Compound; Symmetry; Method; Remark; Bulk modulus [GPa]
NiGa2Se4; P-42m, tetragonal; PET-OMat-S (machine-learned potential); -; 39
PdAuCu; I4mm, tetragonal; EAM (force field); doubtful: it relaxed to a cell whose proportions differ from the given one's by over 8%; 152
Ta4CN; I-4m2, tetragonal; PBEsol; -; 237
HgIn2Te2Se2; P2, monoclinic; PET-OMAD-S (machine-learned potential); -; 30
RbCaSbCl6; P312, trigonal; PBEsol; -; 13
Ca2LaGaN; P4/mmm; PET-MAD-S 1.6 (machine-learned potential); -; 61
AgGaGeSeS3; P1, triclinic; PET-OMat-S+D3(BJ) (machine-learned potential); -; 38
Rh2As2SeS; P2_1, monoclinic; PBEsol; -; 158
ordered Sn0.2Si0.3Ge0.5; R3m, rhombohedral; PBEsol; -; 65
BaAgGaSn2; I4mm; PET-OMat-S (machine-learned potential); -; 46
WTaPd4; P4/mmm, tetragonal; PET-OMAD-S (machine-learned potential); -; 219
Ti3Fe2Ga3; P-62m, hexagonal; MACE-MPA-0 (machine-learned potential); -; 115
Ru4NiAu; P4/mmm, tetragonal; PBEsol; -; 267
Hf2TiTe6; P-3m1; rVV10; -; 31
Na8Se3O; Pm-3m, cubic; PET-OMAD-S (machine-learned potential); -; 27
Sc2In2N; R-3m, rhombohedral; PBEsol; -; 92
CaZnO2; Pnma; PET-OMAD-S (machine-learned potential); -; 109
Sr4SeTe2S; Cmmm, orthorhombic; LDA+SOC; -; 45
Rb2SrMgBi2; P-4m2; PBE0; -; 18
Cs2PbZn2Se4; C2/m, monoclinic; PBEsol; -; 27
LiAg2NbS4; P-42m, tetragonal; PET-OMat-S (machine-learned potential); -; 22
HfGe3O8; Cmmm, orthorhombic; r²SCAN; -; 243
CdCaTe2; P4/mmm; PET-OMAD-S (machine-learned potential); -; 44
K2Be2PAs; P-6m2, hexagonal; PBEsol; -; 45
TiPtS3Se; P3m1, trigonal; optPBE-vdW; -; 39
Hg4SSe2Te; P3m1, trigonal; PBEsol; -; 49
Ta2WMoC4; Amm2, orthorhombic; PBEsol; -; 344
As2TeSeCl2; P-1; rVV10; -; 28
Ni3O8; R-3; SevenNet-l3i5 (machine-learned potential); not the ground state; 97
MgYPt4; F-43m, cubic; HSEsol; -; 189
ordered WSi0.75Ge1.25; Imm2, orthorhombic; PBEsol; -; 206
LiPbIrH6; F-43m, cubic; SevenNet-0 (machine-learned potential); doubtful: the cell is unstable against strain in DFT; 46